Calculated properties

r2SCAN+rVV10 gives a P-4m2 CdZnTe₂(112) [zincblende (110)]/P4₂/mnm FeGa₃(101) stack a work of separation of 1.32 J/m², a shortest distance across of 2.53 Å and an interface dipole of 0.50 eV.
r2SCAN+rVV10 predicts that a P3₁21 AlPO₄(10-10)/Fm-3m HfO₂(110) stack has a work of separation of 1.18 J/m² and an interface dipole of 1.32 eV.
r2SCAN+rVV10 predicts that Au(001) on LaGaO3(010) (orthorhombic perovskite structure) (remark: this method failed a lab check: a work of adhesion's change between two substrates) has a work of separation of 0.73 J/m², a work of adhesion (at most twice the metal's surface energy) of 0.73 J/m² and a contact angle of 121 degrees.
r2SCAN+rVV10 predicts that R-3m Sr3P2O8(01-12) on Cmcm La3TaO7(001) has a work of separation of 1.36 J/m² and an interface dipole of 0.24 eV.
r2SCAN+rVV10 predicts that the β-NaFeO2-structured LiGaO₂(100)–Pt(111) interface (remark: this method failed a lab check: a work of adhesion's change between two substrates) has a work of separation of 1.20 J/m², a work of adhesion (at most twice the metal's surface energy) of 1.20 J/m² and a contact angle of 116 degrees.
r2SCAN+rVV10 predicts that an I4₁/a BaWO₄(001)/P-43m Cu₃TaS₄(100) stack has a work of separation of 0.48 J/m² and an interface dipole of -1.51 eV.
r2SCAN+rVV10 predicts that a P4/nmm LaCuOS(001)/P-43m Cu₃NbSe₄(100) stack has a work of separation of 1.05 J/m² and an interface dipole of 0.51 eV.
r2SCAN+rVV10 predicts that the SiO₂(111) (α-cristobalite type)–CuAu(101) interface (remark: this method failed a lab check: a work of adhesion's change between two substrates) has a work of separation of 0.24 J/m² and a work of adhesion (at most twice the metal's surface energy) of 0.24 J/m².
r2SCAN+rVV10 gives a Fm-3m LaSb(100)/Fd-3m ZnAl₂S₄(100) stack (remark: this method failed a lab check: work of separation) a work of separation of 0.72 J/m².
r2SCAN+rVV10 predicts that a R-3c Al₆Ge₅(11-20)/R-3m Th₃N₄(0001) stack has a work of separation of 1.37 J/m², a shortest distance across of 1.82 Å and an interface dipole of 0.85 eV.
r2SCAN+rVV10 gives I41md NbAs(001) on R-3m Al4C3(0001) (remark: this method failed a lab check: work of separation) a work of separation of 0.53 J/m².
r2SCAN+rVV10 predicts that an I-42d CuInTe₂(001)/F-43m GaSb(100) stack, lattice match 2 has a work of separation of 1.40 J/m² and an interface dipole of -0.16 eV.